crystal; space group; theory; result
ThPdAl; P-62m; DFT (LDA); "density ρ 9.97 g/cm³; ΔE vs. competing phases -61 meV/atom; DOS at the Fermi level 0.47 per eV per atom"
La₃IrCl₃; I4₁32; r2SCAN+rVV10; "density ρ 5.70 g/cm³; ΔE vs. competing phases 12 meV/atom; atomisation energy per atom 5.43 eV atom⁻¹; DOS at the Fermi level 0.49 per eV per atom"